Calculated properties

At the transition-state theory with Eckart tunneling on PBE0-D3(BJ)//ωB97X-D3(BJ) level, the vapor-phase protonolysis of Co(acac)2 with HI, yielding Co(acac)I + 4-hydroxypent-3-en-2-one (Hacac: acetylacetone (enol), acac: acetylacetonate) (remark: the same calculation in ωB97M-V missed its lab check on rates; overstated, as the saddle lies below the reactants) shows a log10 of the rate constant in cm³ molecule⁻¹ s⁻¹ (100 °C, high-pressure limit) of -11.7, a log10 of the rate constant in cm³ molecule⁻¹ s⁻¹ (200 °C, high-pressure limit) of -12.1, a log10 of the rate constant in cm³ molecule⁻¹ s⁻¹ (300 °C, high-pressure limit) of -12.3 and a log10 of the rate constant in cm³ molecule⁻¹ s⁻¹ (400 °C, high-pressure limit) of -12.4. According to DFT-HSE06, Hf on Al's site next to Mg on Al's site in theta-Al2O3 (C2/m) (charge -1, spin 1/2, on the Al site with 6 O at a mean 1.93 Å and the Al site with 6 O at a mean 1.93 Å, about C1 symmetry, nucleus: Mg with 6 O at 1.97 to 2.19 Å, part of the defect, 3.15 Å from the atom with the most spin) has a quadrupole coupling eQVzz/h of ²⁵Mg of 6.45 MHz, a field-gradient asymmetry η of 0.45 and a net spin on the atom (in its Voronoi cell) of 0.000 electrons. At the DFT-HSE06 level, the F dopant at the O site of amorphous Ga-Zn-O with cation ratio Ga:Zn = 1:5 (O site originally coordinated by four Zn atoms at 1.93, 1.95, 1.95 and 2.02 Å) (remark: a learned potential made the glass; not checked against measurements; one site in one model) shows a Fermi level, counted upwards from the conduction band minimum, at which the ion takes two electrons and parts into a neutral O vacancy and a distant ion (charge +1) of -0.08 eV. According to rev-vdW-DF2//r²SCAN+rVV10, the reaction H2O(g) → O(surface) + H2(g) on 4H-SiC(000-1), with one H on each top C atom, after adsorbing 2.0 O per nm² (0.98 nm² cell) (remark: r2SCAN+rVV10 missed its lab check on metals; a rebuilt layer, which a real surface needn't reach; on the hexagonally stacked one of this polytype's two terraces) has a mean reaction energy (from zero up to this coverage) of 0.31 eV. According to DFT-r2SCAN, an In atom (neighbours O at 2.15, 2.17, 2.20, 2.21, 2.35 and 2.55 Å; H at 2.33 Å; nearest metal Ga at 3.07 Å; 2.15 Å from the defect) at an O vacancy holding one H (charge 0; as H on metal; the missing O was bonded to 1 In and 3 Zn; nearest metals Zn at 1.8 Å, Zn at 1.9 Å, In at 2.1 Å, Zn at 2.3 Å and Zn at 3.4 Å) in low-density non-crystalline InGaZnO<sub>4</sub> (mass density 4.75 g/cm³) (remark: a learned potential made the glass; this form is never the stable one in HSE06) has a net s spin on the atom (in its PAW sphere) of 0.003 electrons, a net p spin on the atom (in its PAW sphere) of 0.001 electrons and a net d spin on the atom (in its PAW sphere) of 0.001 electrons. At the r²SCAN molecular dynamics level, one impact of a neutral 50 eV Ar atom on bare MgO(100) (incident along the normal, aimed at a point 0.1 Å from the highest atom, which is O, on a line that passes 0.09 Å from O at the top and 0.10 Å from Mg 2.1 Å below the top, slab at 0 K) (remark: one trajectory, not a mean) shows a kinetic energy of the atoms that stay (at the run's end, after 380 fs) of 11.45 eV, a gain in potential energy (at the run's end, after 380 fs) of 12.36 eV and an energy carried off by the damping that stands for the surrounding solid (at the run's end, after 380 fs) of 21.77 eV. At the HSE06 (partly with r²SCAN force constants) + T-matrix and Boltzmann transport level, Ba<sub>In</sub> in bixbyite diindium trioxide (Ia-3) (indium site of S<sub>6</sub> point symmetry, charge q = -1, scattering from mobile carriers omitted, [defect] = 1 × 10²⁶ m⁻³) (remark: the same calculation in r2SCAN missed its lab check on dopants that give free carriers; rough, as an atom is too loosely held to be harmonic) shows a mean phonon-defect scattering rate from the mass change alone (0.5 THz) of 0.00057 ns⁻¹, a mean phonon-defect scattering rate from the mass change alone (1 THz) of 0.0095 ns⁻¹, a mean phonon-defect scattering rate from the mass change alone (1.5 THz) of 0.055 ns⁻¹, a mean phonon-defect scattering rate from the mass change alone (2 THz) of 0.24 ns⁻¹, a mean phonon-defect scattering rate from the mass change alone (3 THz) of 4.5 ns⁻¹ and a mean phonon-defect scattering rate from the mass change alone (4 THz) of 3.3 ns⁻¹. According to rev-vdW-DF2, the band of the symmetric N-H stretch of NH2 bonded to Hf (the lower in wavenumber of 2 such; one mode per cell) at the reacting site after the step N-H* + N-Hf(NH2)3* → (N)2Hf(NH2)2* + NH3 (earlier: HfCl4 binds at N-H and loses Cl as HCl, then NH3 replaces the grafted group's Cl with NH2, releasing HCl (three times)) on β-Si3N4(0001) with 6.0 NH2 and 6.0 NH per nm² (1.5 nm² cell) (remark: the product may have lower forms) has a mean length of the stretching bonds of 1.025 Å. According to optB88-vdW//rev-vdW-DF2, the reaction cyclo[CH(SiI2)CHCHCHCH]* → (Cp)* + SiI2* on Si-terminated Mo5Si3(110) (remark: not checked against measurements) has a reaction energy (each species adsorbed separately) of 0.23 eV. At the HSE06-D3(BJ)//r²SCAN+rVV10 level, the ligand transfer F* + AlCl(CH3)2 → CH3* + AlFCl(CH3), which hands CH3 to a top Ga atom (originally bonded to 5 F) on GaF<sub>3</sub>(01-12) slab at its fivefold-coordinated site (2.01 nm² surface cell) (remark: not checked against measurements) shows an energy of the most strongly bound state found (relative to the separated reactants) of -3.01 eV and a reaction energy (from the most strongly bound state found to the separated products) of 2.66 eV. According to transition-state theory with Eckart tunneling on ωB97M-V//ωB97X-D3(BJ), the oxidative addition Ni(CO)<sub>3</sub>(g) + H<sub>2</sub>S(g) → NiH(SH)(CO)<sub>3</sub>(g) (remark: this method missed its lab check on rates; may be far slower at low pressure) has a log10 of the reaction probability per collision (100 °C, high-pressure limit) of -17.6, a log10 of the reaction probability per collision (200 °C, high-pressure limit) of -14.6, a log10 of the reaction probability per collision (300 °C, high-pressure limit) of -12.7 and a log10 of the reaction probability per collision (400 °C, high-pressure limit) of -11.3. At the ωB97M-V/SMD//B3LYP-D4 level, the aqueous cleavage of the Ge-O bond of GeH2(GeH3)-OH (a cluster model of germanium) by water (3 further explicit waters, in pure water, associative path) (remark: this method missed its lab check) shows a gas-phase electronic part of the Gibbs energy barrier at 25 °C of 86.4 kJ/mol, a continuum solvation part of the Gibbs energy barrier at 25 °C of -25.9 kJ/mol, a zero-point part of the Gibbs energy barrier at 25 °C of -0.2 kJ/mol, a thermal enthalpy part of the Gibbs energy barrier at 25 °C of 0.1 kJ/mol and an entropic (-TΔS) part of the Gibbs energy barrier at 25 °C of 41.5 kJ/mol.